First-principles data

With MACE-MPA-0 (machine-learned potential), we obtain for Ba2Pt6SiAs (11-20) (R-3m, rhombohedral) (t_film = 13.4 Å) a surface energy of 0.9 J/m². With MVS, we obtain for Sc4Ru7Ge6 (Im-3m, cubic) a density of states within about 0.4 eV of the Fermi level of 0.705 states/eV per atom. With SevenNet-l3i5 (machine-learned potential), we obtain for Al5P2As2Sb (11-20) (R3m, rhombohedral) (t_film = 6.0 Å) a surface energy of 0.7 J/m². Calculations on S_{N} in Ti3InN (R-3m, rhombohedral) (1 of 7 replaced) with DFT (r2SCAN) (remark: doubtful: the cells may be in different spin or electronic states, so their differences needn't come from the stated change) yield a net spin moment of the cell of 11.09 μB. With DFT (LDA), we obtain for Ga2Al3O8 (100) (C2/m, monoclinic) (t_film = 4.5 Å) a density of states within about 0.2 eV of the Fermi level of 0.748 states/eV per atom. Calculations on In2SeS (P2/m) with hybrid DFT (HSE06) yield a calculated band gap of 1.2 eV. With DFT-PBEsol, we obtain for a thin (110)-oriented layer of K2CuO2 (around 11 Å in thickness, indices relative to the ordered structure's axes, outermost Cu exchanged for Hg) a work function of 3.8 eV. With r²SCAN+SOC, we obtain for Pd13Si2 (P-1, triclinic) a density of states within about 0.4 eV of the Fermi level of 0.766 states/eV per atom.